First-principles data

According to r2SCAN on HSE06 geometries, the N-Cu pair (N_O–Cuᵢ) in α-quartz SiO₂ (P3₂21) (charge +2, spin 1, about C1 symmetry, nucleus: O with 2 Si at 1.63 to 1.67 Å, 3.46 Å from the atom with the most spin) has a net spin within the atom's Voronoi cell of 0.027 electrons.

According to rev-vdW-DF2 on r2SCAN+rVV10 geometries, one Ti atom on free-standing monolayer 1H-WS2 with a vacancy of one W and three of its S neighbours (cut from the upper face) (remark: not checked against measurements; leaving the opening costs more) has a ΔE‡ for downward passage through the sheet, relative to the landing site on the upper face of 0.00 eV, a penetration barrier from below, relative to the landing site of 0.00 eV and a through-plane migration barrier across the sheet from the deepest site of 0.01 eV.

At the ωB97M-V//ωB97X-D3(BJ) level, gaseous SnCl3(NMe2) (name: trichloro(dimethylamido)tin) shows a N 2p character of the orbital vacated on vertical ionization of 70 %, a H 1s character of the orbital vacated on vertical ionization of 17 %, a Cl 3p character of the orbital vacated on vertical ionization of 4 % and a root-mean-square radius of the orbital emptied on vertical ionisation of 1.6 angstrom.

According to HSE, interstitial P (Pᵢ) in alpha-Si₃N₄ (remark: a lower state may be missing; this method missed its lab check on levels) has an emission linewidth at 300 K for hole capture by the -1 charge state of 0.72 eV.